Computed values

a calculation of masses (PBEsol's bands fitted to HSE06's, with spin-orbit coupling) predicts that orthorhombic InTlI₂ (Amm2, orthorhombic) (carriers: electrons) has a m_e* (HSE06, lightest direction) of 0.18 m₀, an electron density-of-states effective mass (HSE06) of 0.25 m₀, an assured electron density-of-states effective mass (HSE06) of 0.25 m₀, a HSE06 minimum direct CB1–CB2 splitting near the CBM of 0.75 eV and a HSE06-calculated limited DOS effective mass of electrons of 0.25 m₀.

a calculation of masses (PBEsol's bands fitted to HSE06's, without spin-orbit coupling) predicts that orthorhombic HfCa₂S₄ (Cmmm, orthorhombic) (carriers: electrons) has a m_e* (HSE06, lightest direction) of 0.25 m₀, a largest principal electron effective mass (HSE06) of 2.00 m₀, an electron density-of-states effective mass (HSE06) of 0.74 m₀, an assured electron density-of-states effective mass (HSE06) of 0.73 m₀, an electron Fermi-surface complexity factor calculated with the HSE06 hybrid functional of 1.7 and an assured electron complexity factor (HSE06) of 1.6.

a calculation of masses (PBEsol's bands fitted to HSE06's, without spin-orbit coupling) gives hexagonal YNaO₂ (P6₃/mmc, hexagonal) (carriers: electrons) a m_e* (HSE06, lightest direction) of 0.44 m₀, a largest principal electron effective mass (HSE06) of 0.46 m₀, an electron density-of-states effective mass (HSE06) of 0.44 m₀, an assured electron density-of-states effective mass (HSE06) of 0.44 m₀, an electron Fermi-surface complexity factor calculated with the HSE06 hybrid functional of 1.0 and an assured electron complexity factor (HSE06) of 1.0.

a calculation of masses (PBEsol's bands fitted to HSE06's, without spin-orbit coupling) gives LiBa2AgH6 (P4/mmm) (carriers: electrons) a m_e* (HSE06, lightest direction) of 0.46 m₀, a largest principal electron effective mass (HSE06) of 0.97 m₀, an electron density-of-states effective mass (HSE06) of 1.21 m₀, an assured electron density-of-states effective mass (HSE06) of 0.66 m₀, an electron Fermi-surface complexity factor calculated with the HSE06 hybrid functional of 3.2 and an assured electron complexity factor (HSE06) of 1.5.

a calculation of masses (PBEsol's bands fitted to HSE06's, with spin-orbit coupling) gives tetragonal Mg₆SbPN₂ (P4/mmm, tetragonal) (carriers: both) a m_e* (HSE06, lightest direction) of 0.29 m₀, a largest principal electron effective mass (HSE06) of 0.30 m₀, an electron density-of-states effective mass (HSE06) of 0.68 m₀, an assured electron density-of-states effective mass (HSE06) of 0.39 m₀, an electron Fermi-surface complexity factor calculated with the HSE06 hybrid functional of 3.6 and an assured electron complexity factor (HSE06) of 1.8.

a calculation of masses (PBEsol's bands fitted to HSE06's, without spin-orbit coupling) predicts that BeGeN2 (Pmc21) (carriers: electrons) has a m_e* (HSE06, lightest direction) of 0.26 m₀, a largest principal electron effective mass (HSE06) of 0.38 m₀, an electron density-of-states effective mass (HSE06) of 0.31 m₀, an assured electron density-of-states effective mass (HSE06) of 0.31 m₀, an electron Fermi-surface complexity factor calculated with the HSE06 hybrid functional of 1.0 and an assured electron complexity factor (HSE06) of 1.0.

a calculation of masses (PBEsol's bands fitted to HSE06's, without spin-orbit coupling) gives SrMg5Sb2As2 (P-3m1) (carriers: electrons) a m_e* (HSE06, lightest direction) of 0.24 m₀, a largest principal electron effective mass (HSE06) of 1.13 m₀, an electron density-of-states effective mass (HSE06) of 1.42 m₀, an assured electron density-of-states effective mass (HSE06) of 1.42 m₀, an electron Fermi-surface complexity factor calculated with the HSE06 hybrid functional of 8.9 and an assured electron complexity factor (HSE06) of 8.9.

a calculation of masses (PBEsol's bands fitted to HSE06's, without spin-orbit coupling) gives ZnCaSi₂O₆ clinopyroxene (carriers: electrons) a m_e* (HSE06, lightest direction) of 0.41 m₀, a largest principal electron effective mass (HSE06) of 0.43 m₀, an electron density-of-states effective mass (HSE06) of 0.41 m₀, an assured electron density-of-states effective mass (HSE06) of 0.41 m₀, an electron Fermi-surface complexity factor calculated with the HSE06 hybrid functional of 1.0 and an assured electron complexity factor (HSE06) of 1.0.

a calculation of masses (PBEsol's bands fitted to HSE06's, without spin-orbit coupling) predicts that CaMgNiH4 (P213) (carriers: electrons) has a m_e* (HSE06, lightest direction) of 1.69 m₀, a largest principal electron effective mass (HSE06) of 1.69 m₀, an electron density-of-states effective mass (HSE06) of 6.99 m₀, an assured electron density-of-states effective mass (HSE06) of 6.99 m₀, an electron Fermi-surface complexity factor calculated with the HSE06 hybrid functional of 8.4 and an assured electron complexity factor (HSE06) of 8.4.

a calculation of masses (PBEsol's bands fitted to HSE06's, with spin-orbit coupling) predicts that vacancy-ordered double perovskite HfRb₂Cl₆ (Fm-3m, cubic) (carriers: electrons) has a m_e* (HSE06, lightest direction) of 2.09 m₀, a largest principal electron effective mass (HSE06) of 2.09 m₀, an electron density-of-states effective mass (HSE06) of 3.39 m₀, an assured electron density-of-states effective mass (HSE06) of 3.39 m₀, an electron Fermi-surface complexity factor calculated with the HSE06 hybrid functional of 2.1 and an assured electron complexity factor (HSE06) of 2.1.

a calculation of masses (PBEsol's bands fitted to HSE06's, with spin-orbit coupling) predicts that rhombohedral Pb₂TeI₂ (R-3m, rhombohedral) (carriers: electrons) has a m_e* (HSE06, lightest direction) of 0.13 m₀, a largest principal electron effective mass (HSE06) of 2.04 m₀, an electron density-of-states effective mass (HSE06) of 0.28 m₀, an assured electron density-of-states effective mass (HSE06) of 0.28 m₀, an electron Fermi-surface complexity factor calculated with the HSE06 hybrid functional of 1.8 and an assured electron complexity factor (HSE06) of 1.8.

a calculation of masses (PBEsol's bands fitted to HSE06's, with spin-orbit coupling only for holes) gives tetragonal Ca₅Sb₂O₂ (P4/mmm, tetragonal) (carriers: both) a m_e* (HSE06, lightest direction) of 0.12 m₀, a largest principal electron effective mass (HSE06) of 0.59 m₀, an electron density-of-states effective mass (HSE06) of 0.32 m₀, an assured electron density-of-states effective mass (HSE06) of 0.32 m₀, an electron Fermi-surface complexity factor calculated with the HSE06 hybrid functional of 1.3 and an assured electron complexity factor (HSE06) of 1.3.

a calculation of masses (PBEsol's bands fitted to HSE06's, with spin-orbit coupling) predicts that hexagonal InI (P6₃/mmc, hexagonal) (carriers: electrons) has a m_e* (HSE06, lightest direction) of 0.23 m₀, a largest principal electron effective mass (HSE06) of 0.29 m₀, an electron density-of-states effective mass (HSE06) of 0.54 m₀, an assured electron density-of-states effective mass (HSE06) of 0.54 m₀, an electron Fermi-surface complexity factor calculated with the HSE06 hybrid functional of 2.9 and an assured electron complexity factor (HSE06) of 2.9.

a calculation of masses (PBEsol's bands fitted to HSE06's, without spin-orbit coupling) gives tetragonal Cd₄CsAs₂I₃ (P-4m2, tetragonal) (carriers: electrons) a m_e* (HSE06, lightest direction) of 0.15 m₀, a largest principal electron effective mass (HSE06) of 0.22 m₀, an electron density-of-states effective mass (HSE06) of 0.16 m₀, an assured electron density-of-states effective mass (HSE06) of 0.16 m₀, an electron Fermi-surface complexity factor calculated with the HSE06 hybrid functional of 1.0 and an assured electron complexity factor (HSE06) of 1.0.